Simulation summary

Crystal & Space group & System & measured & Method & Remark & Surface energy [J/m^2] \\
\hline
beta-CuCl & - & (10-10)-oriented surface, 9.9 Å thick & - & LDA+U & doubtful: it includes the strain energy of another functional's geometry & 0.37 \\
In4GaAs5 & Imm2 & (100) surface, 8.6 Å film & - & SCAN & doubtful: it includes the strain energy of another functional's geometry & 0.56 \\
C49 TiSi$_2$ & Cmcm, no. 63 & (001)-oriented surface, 3.6 Å thick & - & LDA & doubtful: it includes the strain energy of another functional's geometry & 2.04 \\
TiNiGeV & Pmn2$_1$, no. 31 & (100)-oriented surface, 8.4 Å thick & - & optB86b-vdW & doubtful: it includes the strain energy of another functional's geometry & 1.98 \\
SrLaGe4 & P6/mmm & (11-20) surface, 4.4 Å film & - & PET-OMat-S (machine-learned potential) & - & 0.57 \\
S-phase MgCuAl$_2$ & - & (010)-oriented surface, 13.8 Å thick & - & PBEsol & - & 1.20 \\
Co2GeSi & P21 & (001) surface, 13.6 Å film & - & PBE & - & 1.81 \\
NbW$_2$ & Fmmm, no. 69 & (100)-oriented surface, 4.8 Å thick & - & vdW-DF-cx & doubtful: it includes the strain energy of another functional's geometry & 3.85 \\
Li2O & Fm-3m & (111) surface, 13.2 Å film & - & PBEsol & doubtful: it includes the strain energy of another functional's geometry & 0.61 \\
TiGeSi & Fdd2 & (100) surface, 3.7 Å film & - & SevenNet-0 (machine-learned potential) & - & 1.31 \\
wurtzite AlP & P63mc & (11-20) surface, 11.7 Å film & - & PET-OMat-S (machine-learned potential) & - & 0.80 \\
monoclinic NiCdSb₄ & P2₁/c, No. 14 & (001) slab, 13.3 Å thick film & - & PBE & - & 0.24 \\
C49 ZrSi$_2$ & - & (001)-oriented surface, 5.5 Å thick & - & AM05 & doubtful: it includes the strain energy of another functional's geometry & 1.89 \\
TiMoNi$_4$ & C2/m, no. 12 & (110)-oriented surface, 5.0 Å thick & - & PET-OMat-S (machine-learned potential) & - & 2.52 \\
YScInN$_3$ & Imm2, no. 44 & (010)-oriented surface, 7.1 Å thick & - & PBE & - & 0.91 \\
AgGaNBr & R3m, no. 160 & (11-20)-oriented surface, 6.7 Å thick & - & PBEsol & - & 0.49 \\
Cs$_3$HF$_2$ & Immm, no. 71 & (001)-oriented surface, 12.8 Å thick & - & LDA & - & 0.43 \\
alpha-quartz SiO2 & P3121 & (0001) surface, 12.7 Å film & SiO2 (quartz, P3121): mean surface energy = 0.78 J/m² (powder) & PBE & doubtful: it includes the strain energy of another functional's geometry & 2.29 \\
BaPtSi$_3$ & I4mm, no. 107 & (100)-oriented surface, 6.6 Å thick & - & PET-OMAD-S (machine-learned potential) & - & 0.90 \\
TaWMoSi$_6$ & Fmm2, no. 42 & (100)-oriented surface, 6.8 Å thick & - & PBEsol & - & 2.44 \\
KHS & P2$_1$/m, no. 11 & (010)-oriented surface, 4.9 Å thick & - & PBE & doubtful: it includes the strain energy of another functional's geometry & 0.19 \\
YNi$_2$B$_2$C & I4/mmm, no. 139 & (100)-oriented surface, 7.0 Å thick & - & PBEsol & - & 2.44 \\
ScSnSe2I & I-4m2 & (100) surface, 9.0 Å film & - & PBE & - & 0.15 \\
B2NP & R3m & (11-20) surface, 7.2 Å film & - & PBEsol & - & 0.72 \\
MgZn4O5 & C2/m & (100) surface, 17.4 Å film & - & SevenNet-0 (machine-learned potential) & - & 1.59 \\
AgNiIn & I4mm & (100) surface, 6.3 Å film & - & PBEsol & - & 1.16 \\
YScN2 & P4/nmm & (100) surface, 6.7 Å film & - & PBE & - & 2.02 \\
InAl2As3 & P3m1 & (11-20) surface, 4.1 Å film & - & WC & doubtful: it includes the strain energy of another functional's geometry & 0.56 \\
NbV & Cmmm, no. 65 & (010)-oriented surface, 4.6 Å thick & - & PBEsol & doubtful: it includes the strain energy of another functional's geometry & 2.44 \\
LiC & Immm & (010) surface, 4.8 Å film & - & PBE & doubtful: it includes the strain energy of another functional's geometry & 0.87 \\
TiSe & Pnma, no. 62 & (001)-oriented surface, 6.3 Å thick & - & PBE & - & 0.77 \\
ScAlO$_3$ perovskite & - & (001)-oriented surface, 7.5 Å thick & - & PBE & - & 1.57 \\